At the r2SCAN level, Cu2Ga2Sc (space group P4/nmm) shows a C_abs/V of a small sphere in water (400–700 nm) of 18 μm²/μm³ and a C_abs/V of a small sphere in water (700–1350 nm) of 5.5 μm²/μm³. At the r2SCAN level, Au6HfSc5 (space group Immm) shows a C_abs/V of a small sphere in water (400–700 nm) of 23 μm²/μm³ and a C_abs/V of a small sphere in water (700–1350 nm) of 9.7 μm²/μm³. According to r2SCAN, FeGaMo2N (space group P4/mmm) has a C_abs/V of a small sphere in water (400–700 nm) of 13 μm²/μm³ and a C_abs/V of a small sphere in water (700–1350 nm) of 4.4 μm²/μm³. At the r2SCAN level, TiNbAlC (space group P63mc) shows a C_abs/V of a small sphere in water (400–700 nm) of 12 μm²/μm³ and a C_abs/V of a small sphere in water (700–1350 nm) of 5.3 μm²/μm³. At the r2SCAN level, Al8Si (space group I4/mmm) shows a C_abs/V of a small sphere in water (400–700 nm) of 2.9 μm²/μm³ and a C_abs/V of a small sphere in water (700–1350 nm) of 0.93 μm²/μm³. According to r2SCAN, Au2Cd3Y3 (space group P-62m) has a C_abs/V of a small sphere in water (400–700 nm) of 26 μm²/μm³ and a C_abs/V of a small sphere in water (700–1350 nm) of 5.1 μm²/μm³. According to r2SCAN, Ca2Ge5Ni3 (space group Ibam) has a C_abs/V of a small sphere in water (400–700 nm) of 18 μm²/μm³ and a C_abs/V of a small sphere in water (700–1350 nm) of 6.0 μm²/μm³. According to r2SCAN, CGa2NTa4 (space group P-3m1) has a C_abs/V of a small sphere in water (400–700 nm) of 10 μm²/μm³ and a C_abs/V of a small sphere in water (700–1350 nm) of 4.7 μm²/μm³. According to r2SCAN, hexagonal CoMnSi has a C_abs/V of a small sphere in water (400–700 nm) of 17 μm²/μm³ and a C_abs/V of a small sphere in water (700–1350 nm) of 4.8 μm²/μm³. At the r2SCAN level, InRh2Sc (space group P4/mmm) shows a C_abs/V of a small sphere in water (400–700 nm) of 15 μm²/μm³ and a C_abs/V of a small sphere in water (700–1350 nm) of 4.4 μm²/μm³. According to r2SCAN, Al3Cu2Hf2IrZr (space group Amm2) has a C_abs/V of a small sphere in water (400–700 nm) of 15 μm²/μm³ and a C_abs/V of a small sphere in water (700–1350 nm) of 5.7 μm²/μm³. According to r2SCAN, AgAu2Sc2Zn3 (space group P-4m2) has a C_abs/V of a small sphere in water (400–700 nm) of 23 μm²/μm³ and a C_abs/V of a small sphere in water (700–1350 nm) of 4.7 μm²/μm³. According to r2SCAN, HfNb2Ga2 (space group P4/mbm) has a C_abs/V of a small sphere in water (400–700 nm) of 13 μm²/μm³ and a C_abs/V of a small sphere in water (700–1350 nm) of 6.3 μm²/μm³. According to r2SCAN, AuZr2 (space group C2/m) has a C_abs/V of a small sphere in water (400–700 nm) of 14 μm²/μm³ and a C_abs/V of a small sphere in water (700–1350 nm) of 4.5 μm²/μm³. At the r2SCAN level, IrPt2Rh (space group Pmm2) shows a C_abs/V of a small sphere in water (400–700 nm) of 7.6 μm²/μm³ and a C_abs/V of a small sphere in water (700–1350 nm) of 1.5 μm²/μm³. At the r2SCAN level, Y3IrS2 (space group I4/mmm) shows a C_abs/V of a small sphere in water (400–700 nm) of 13 μm²/μm³ and a C_abs/V of a small sphere in water (700–1350 nm) of 17 μm²/μm³.